Formula & Symmetry & Theory & Remark & Result \\
\hline
CaFe2O4-type SrIn$_{2}$O$_{4}$(001) on a monoclinic BiVO$_{4}$(110) substrate & - & r2SCAN+rVV10 with HSE06 band edges & - & valence offset (film less substrate) -0.0735 eV; conduction offset (film less substrate) 0.275 eV \\
hexagonal NdGa$_{2}$(10$\bar{1}$1) deposited on rhombohedral TlSbTe$_{2}$(0001) & - & r2SCAN+rVV10 & this method failed a lab check: work of separation & work of separation 0.572 J/m² \\
P63/mmc C(0001) on P4mm BaTiO3(100), fit 2 & - & r2SCAN+rVV10 & - & shortest distance across 3.33 Å; interface dipole 1.23 eV \\
tetragonal TiAl(101) deposited on monoclinic La$_{2}$Si$_{2}$O$_{7}$(100) & - & r2SCAN+rVV10 & this method failed a lab check: work of separation & work of separation 0.706 J/m² \\
tetragonal TiAl$_{3}$(112) deposited on rhombohedral GeTe(11$\bar{2}$0), fit 2 & - & r2SCAN+rVV10 & this method failed a lab check: work of separation & work of separation 1.30 J/m² \\
cubic FeSi(110) deposited on orthorhombic Bi$_{2}$S$_{3}$(100) & - & r2SCAN+rVV10 & - & work of separation 1.52 J/m²; shortest distance across 2.08 Å; interface dipole 0.534 eV \\
C15 LuIr$_{2}$(110)/cubic Na$_{2}$S(110) Schottky contact, fit 2 & - & r2SCAN+rVV10 with HSE06 band edges & this method failed a lab check: a barrier's change between two metals on one substrate & electron barrier 0.779 eV; hole barrier 2.81 eV \\
Fe$_{10}$AlB$_{3}$ & Fm$\bar{3}$m & r2SCAN & - & formation energy -0.12 eV per atom \\
rutile IrO$_{2}$(110) deposited on orthorhombic PtGe$_{2}$(101) & - & r2SCAN+rVV10 & - & work of separation 2.21 J/m²; shortest distance across 1.84 Å; contact potential 1.27 eV \\
Fddd TiSi2(010) on P-3m1 SrMg2As2(10-11) & - & r2SCAN+rVV10 with HSE06 band edges & this method failed a lab check: a barrier's change between two metals on one substrate & electron barrier 0.588 eV; hole barrier 1.27 eV \\
β-MoTe$_{2}$(001) deposited on tetragonal AlGaAs$_{2}$(100) [zincblende (110)] & - & r2SCAN+rVV10 & this method failed a lab check: work of separation & work of separation 0.235 J/m² \\
defect chalcopyrite ZnIn$_{2}$Se$_{4}$(100) deposited on tetragonal Cu$_{2}$ZnSiTe$_{4}$(001) & - & r2SCAN+rVV10 & - & work of separation 0.382 J/m²; shortest distance across 2.42 Å; interface dipole 0.142 eV \\
monolayer BiOBr/RuAl(110) & - & r2SCAN+rVV10 & - & unrelaxed work of separation 0.533 J/m²; spacing 2.78 Å; work function of the contact 4.82 eV; change of vacuum level on adding the sheet -0.419 eV \\
scheelite-type ZrGeO$_{4}$(001) on an orthorhombic ScAlO$_{3}$(100) substrate & - & r2SCAN+rVV10 with HSE06 band edges & - & valence offset (film less substrate) -0.742 eV; conduction offset (film less substrate) -1.46 eV \\
C15 NdMg$_{2}$(100) deposited on cubic ZnSe$_{2}$(100) & - & r2SCAN+rVV10 & this method failed a lab check: work of separation & work of separation 3.57 J/m² \\
cubic TaC(100) deposited on cubic InAs(100) & - & r2SCAN+rVV10 & - & shortest distance across 2.38 Å; interface dipole -0.335 eV \\
R-3m Bi2GeTe4(0001) on R3c BaB2O4(11-20) & - & r2SCAN+rVV10 & - & work of separation 0.339 J/m²; shortest distance across 2.62 Å; interface dipole 0.654 eV \\
β-GaO(OH) & Pmn21 & HSE06 & or more & least vertical distance from the electrons' band to the next, near its edge, in HSE06 3 eV \\
P-3m1 CaZn2As2(0001) on P-3m1 SrZn2As2(0001) & - & r2SCAN+rVV10 & - & work of separation 1.33 J/m²; shortest distance across 2.57 Å; interface dipole 0.0245 eV \\
a-Si$_{0.7}$B$_{0.3}$O$_{1.85}$ gate dielectric on GaN & - & r2SCAN with hybrid band edges & a learned potential made the glass & hole barrier 2.83 eV \\
monoclinic HfSe$_{3}$(001) on a hexagonal GaN(11$\bar{2}$0) substrate & - & r2SCAN+rVV10 with HSE06 band edges & - & valence offset (film less substrate) 0.452 eV; conduction offset (film less substrate) -1.92 eV \\
Pb(111) on a Ta-ended Ta$_{2}$N(10$\bar{1}$1) (ε-Fe2N structure) substrate & - & r2SCAN+rVV10 & - & work of separation 2.63 J/m²; work of adhesion (at most twice the metal's surface energy) 0.931 J/m²; contact angle 0 degrees; spacing 1.73 Å \\
fcc Au(100) deposited on trigonal SrMg$_{2}$Sb$_{2}$(10$\bar{1}$1), fit 4 & - & r2SCAN+rVV10 & this method failed a lab check: work of separation & work of separation 1.35 J/m² \\
junction between Al$_{0.125}$Ga$_{0.875}$As$_{0.4375}$P$_{0.5625}$ and GaP$_{0.8125}$As$_{0.1875}$ on GaAs(001) & - & HSE06 + spin-orbit coupling & - & electron barrier from the first layer into the second -0.104 eV; hole barrier from the first layer into the second -0.0116 eV; calculated first layer's gap 1.75 eV; calculated second layer's gap 1.63 eV \\
perovskite Ti$_{3}$AlN(111) deposited on orthorhombic YAlO$_{3}$(110), fit 2 & - & r2SCAN+rVV10 & - & shortest distance across 1.93 Å; interface dipole 1.35 eV \\
Fm-3m LaN(100) on C2/c BiVO4(010) & - & r2SCAN+rVV10 & - & work of separation 1.11 J/m²; shortest distance across 2.54 Å; interface dipole -2.38 eV \\
Pnnm InS(101) on P63mc InN(10-10) & - & r2SCAN+rVV10 with HSE06 band edges & - & valence offset (film less substrate) 1.13 eV; conduction offset (film less substrate) 2.33 eV \\
trigonal V$_{6}$C$_{5}$(10$\bar{1}$2) deposited on cubic BeS(110) & - & r2SCAN+rVV10 & - & shortest distance across 1.83 Å; interface dipole -1.02 eV \\
cubic SrTiO$_{3}$(110) deposited on cubic GaN(110) & - & r2SCAN+rVV10 & - & work of separation 1.52 J/m²; shortest distance across 1.85 Å; interface dipole -0.845 eV \\
Er$_{11}$Co$_{4}$Al$_{9}$ & Cmmm & r2SCAN & 4f levels left out & calculated band gap 0.00 eV \\
Pnma ZrGe(001) on I4/mmm Ba4Sb2O(001) & - & r2SCAN+rVV10 & this method failed a lab check: work of separation & work of separation 0.857 J/m² \\
cubic InAs(100) deposited on cubic CsF(100) & - & r2SCAN+rVV10 & - & work of separation 0.531 J/m²; shortest distance across 2.24 Å; interface dipole 2.49 eV \\